DFT results

CsSmS2 (#166) | HSE06 | density of states within about 0.2 eV of the Fermi energy: 0.754 states/eV per atom | electron spin polarization in an energy window around EF: 100 % | maximum atom-resolved spin moment: 5.255 μB
TiRh2Al3, thin film exposing the (110) face, film thickness ~8 Å, plane indexed on the ordered lattice, Ru replacing the outermost Al atoms | r2SCAN (remark: doubtful) | maximum atom-resolved spin moment: 2.213 μB
BaAl4O7 (#176) | MACE-MPA-0 (machine-learned potential) | arithmetic mean of the Voigt and Reuss shear moduli: 80.81 GPa | Young's modulus (Voigt–Reuss–Hill average): 205.1 GPa | elastic constant C11: 260.5 GPa | elastic constant C12: 117.2 GPa | elastic constant C13: 70.29 GPa | elastic constant C33: 294.2 GPa
SrMnF6 (R-3m), (11-20) surface, 7.1 Å film | PBEsol | magnetic moment: 0.4 Bohr magnetons per atom
wurtz-stannite Cu2FeSiS4, germanium replacing silicon, sublattice concentration 1/4 | PET-OMat-S (machine-learned potential) | substitution energy E_sub: 0.7 eV
W2S3Te (C2/m), sheet, 4 layers | rVV10 | valence band maximum below the vacuum level: 4.4 eV
Pb2TiRuO6 (#6) | HSE06+D3 | harmonic mean of the directional hole effective masses: 1.088 m₀
LaYBC2(1 0 0) slab (#107), slab thickness = 11.2 Å | BEEF-vdW | calculated band-gap energy: 0.0 eV
HfZrTaS6, two-dimensional (2D) nanosheet | LDA | density of states within about 0.4 eV of the Fermi energy: 0.402 states/eV per atom
CuGe2P3 (#9) | GAM (remark: doubtful: the gap is so narrow that the bands may be inverted) | CBM effective mass: 0.20 m₀
Nb6Mo5Ge (#12), tantalum replacing molybdenum (site 3 of 3), sublattice concentration 1/10 | PBEsol | substitution energy E_sub: 0.2 eV
Y2BiCu3O6 (#12) | r2SCAN | cell volume per atom: 16 Å³ per atom
WMoS3Te (#160), iodine replacing tellurium, sublattice concentration 1/4 | r²SCAN+D3(BJ) | a-axis lattice constant: 3.247 Å | unit-cell edge length c: 38.54 Å | mean dopant–neighbour distance over the 3 closest atoms: 2.788 Å | ΔV_atom/V_atom: 0.132 %
ordered ZrS1.5Se0.5 (#31), two-dimensional (2D) nanosheet, 4 ML | r²SCAN+D3(BJ) (remark: doubtful) | electron affinity: 5.5 eV
TaW5Pt2 (#115) | r2SCAN | E_f: 0.0 eV/atom
Sc2Rh5B2Si (#127), nitrogen replacing boron, sublattice concentration 1/8 | r2SCAN | a-axis lattice constant: 9.085 Å | unit-cell edge length c: 3.135 Å | ΔV_atom/V_atom: 0.517 %
beta-vanadium pentoxide, lead replacing vanadium (4-fold site), sublattice concentration 1/8 | r²SCAN+D3(BJ) | a-axis lattice constant: 6.633 Å | lattice parameter b: 3.501 Å | unit-cell edge length c: 6.849 Å | mean dopant–neighbour distance over the 4 closest atoms: 2.107 Å | ΔV_atom/V_atom: 1.297 %
Ta2VW3(1 1 0) slab (#123), slab thickness = 8.9 Å | mBEEF (remark: doubtful: it includes the strain energy of another functional's geometry) | surface energy: 3.0 J/m²
Mg2ZrIr3(0 1 0) slab (#65), slab thickness = 13.4 Å | LDA | density of states within about 0.2 eV of the Fermi energy: 0.540 states/eV per atom
HgBi2 (#164) | PET-MAD-S 1.6 (machine-learned potential) | elastic constant C44: 10.55 GPa | isotropic Poisson ratio (VRH): 0.300 | polycrystalline longitudinal sound velocity: 1.968 km/s | polycrystalline transverse sound velocity: 1.052 km/s | elastic Debye temperature θD: 108.6 K
Ti2Bi(1 0 0) slab (#139), slab thickness = 4.1 Å | r2SCAN (remark: doubtful: the cells may differ in a second way, such as a distortion that only some of them made, so their differences needn't come from the stated change) | surface energy: 1.3 J/m²
Zr3GeN (#63), scandium replacing zirconium (14-fold site), sublattice concentration 1/18 | HISS | density of states within about 0.4 eV of the Fermi energy: 0.356 states/eV per atom
Sc3Ru2IrAl3 (#189) | PET-OMat-S (machine-learned potential) | arithmetic mean of the Voigt and Reuss shear moduli: 37.00 GPa | Young's modulus (Voigt–Reuss–Hill average): 101.2 GPa | elastic constant C11: 170.5 GPa | elastic constant C12: 96.63 GPa | elastic constant C13: 112.9 GPa | elastic constant C33: 156.3 GPa
SrNiGe2(11-20) slab (#166), slab thickness = 6.0 Å | r2SCAN | electron work function: 3.3 eV
La2ScZn (#99) | SevenNet-l3i5 (machine-learned potential) | lowest zone-center optical phonon frequency (negative if imaginary): 47.14 cm^-1
ordered PbS0.6Se0.4(1 0 0) slab (#12), slab thickness = 12.2 Å | PBEsol | surface energy: 0.5 J/m²
Ti2CoZn (#123) | HSE06 | density of states within about 0.2 eV of the Fermi energy: 0.599 states/eV per atom | Fermi velocity averaged over the Fermi surface: 3.669 10⁵ m/s
TiCu2Al (#99), scandium replacing titanium (site 2 of 3), sublattice concentration 1/12 | r2SCAN | substitution energy E_sub: 0.3 eV
ZnCd4SeSTe3 (#8) | HSE12 | calculated band-gap energy: 1.4 eV
Sn3Si3N8 (C2), Al substituting for Si (site 2 of 2), 1 in 6 | r2SCAN | net μ_spin per cell: 0.999 μB | maximum atom-resolved spin moment: 0.126 μB
SrAuCuSi2(1 0 0) slab (#119), slab thickness = 8.5 Å | vdW-DF3-opt2 | density of states within about 0.2 eV of the Fermi energy: 0.376 states/eV per atom
CaBiO2I(1 1 0) slab (#63), slab thickness = 5.2 Å | r²SCAN+rVV10 | surface energy: 0.8 J/m²